Calculated properties

Compound  Space group  Case  Functional  Remark  Theoretical energy band gap [eV]  experiment
orthorhombic MoIrSiGe  Pmm2, No. 25  at p = 6 GPa  DFT-PBE  -  0.0  -
AuScCl4  C2/m  -  PBE+D3(BJ)  -  1.1  -
β-quartz GeO₂  -  -  DFT-HSE06  -  4.7  GeO2 (rutile, P42/mnm): band gap 4.68 eV
hexagonal vanadium tungsten selenide (VWSe₄)  P6̄m2, No. 187  -  rSCAN  -  0.0  -
AuTlSe2  I-4m2  -1% biaxial strain in the (001) plane  LAK  -  0.0  -
tetragonal KTaO₂S  P4/mmm, No. 123  at p = 20 GPa  GW (G₀W₀@PBE)  -  1.5  -
cubic cesium silver yttrium chloride (Cs₂AgYCl₆)  Fm3̄m, No. 225  -  AM05  -  3.7  -
defect chalcopyrite CdGa₂Se₄  -  -  HSE06@PBE  -  2.3  band gap 2.43 eV (defect chalcopyrite, 298 K)
orthorhombic cesium copper iodide (CsCu₂I₃)  Cmcm, No. 63  -  DFT-PBE  -  1.8  -
trigonal ordered In₀.₅Ga₀.₅S₀.₃₇₅Se₀.₆₂₅  P3m1, No. 156  -  HSE06@PBE  -  1.2  -
trigonal ordered ZnS₀.₇₅Se₀.₂₅  P3m1, No. 156  ε_biax = +0.5% in the (0001) plane  AM05  -  1.8  -
tantalum selenide (TaSe₂)  -  ultrathin sheet, uniaxial strain εxx = +1.5%, x ∥ shortest lattice vector  DFT (LDA)  -  0.0  -
monoclinic yttrium scandium indium nitride (YSc₂In₂N₅)  Cm, No. 8  ε_biax = -3% in the (001) plane  DFT-PBE  -  1.1  -
tetragonal sodium magnesium arsenide (NaMgAs)  P4/nmm, No. 129  -  HSE06@PBE  -  1.6  -
hexagonal intermetallic YNi₂Al₃  P6/mmm, No. 191  ε_biax = -4.5% in the (112̄0) plane  DFT-PBEsol  -  0.0  -
trigonal Al₂B₂N₃Sb  P3m1, No. 156  at p = 5 GPa  RPBE  -  0.0  -
orthorhombic copper bismuth oxide (CuBiO₂)  Immm, No. 71  ε_biax = -1.5% in the (010) plane  DFT-r2SCAN  -  0.9  -
orthorhombic titanium molybdenum rhenium sulfide (TiMo₂ReS₈)  Pmm2, No. 25  +1% biaxial strain parallel to (010), zero out-of-plane strain  DFT (LDA)  -  0.0  -
trigonal ordered Mg₀.₂₅Cd₀.₅Zn₀.₂₅S  P3m1, No. 156  -  HSE06@PBE  -  2.5  -
orthorhombic osmium tin oxide (OsSnO)  Pmn2₁, No. 31  +2.4% biaxial strain parallel to (001), zero out-of-plane strain  DFT-r2SCAN  -  0.7  -
ZrTiSn2Te8  P2/m  -  DFT-PBEsol  -  0.0  -
W7Mo  P-4m2  +1.6% uniaxial strain along [001], other dimensions held  DFT-r2SCAN  -  0.0  -
cubic intermetallic RuTi  Pm3̄m, No. 221  cell parameters taken from RuAl  revPBE+SOC  -  0.0  unstrained RuTi (B2, Pm-3m): band gap 0 eV (a metal, no gap)
triclinic NiSb₂F₁₂  P1̄, No. 2  -  DFT (LDA)  -  1.0  -
Cd4SeTe3  R3m  +3% biaxial strain in the (10-10) plane, other dimensions held  DFT-PBEsol  doubtful: the gap is so narrow that the bands may be crossed or inverted  0.1  -
monoclinic ordered PdNiGe₀.₅Si₁.₅  Pm, No. 6  ε_biax = -3.6% in the (010) plane  DFT-PBEsol  -  0.0  -
Hf5Nb2N7  C2/m  -  DFT-PBE  -  0.0  -
wurtzite AlSb  -  uniaxial strain ε = -2.25% along [0001]  GW (G₀W₀@PBE)  -  1.3  unstrained AlSb (sphalerite, F-43m): band gap 1.6 eV (298 K)
hexagonal NbWSe₂Te₂  P6̄m2, No. 187  -  SCAN  -  0.0  -
wurtzite GaN  P6₃mc, No. 186  -  revPBE  -  2.1  band gap 3.36 eV (hexagonal, 300 K)
cubic ordered LiIn₀.₅Al₀.₅  Fm3̄m, No. 225  -  DFT-PBEsol  -  0.0  -
γ-Ni₂SiO₄  -  NM calculation  DFT-r2SCAN  -  0.0  -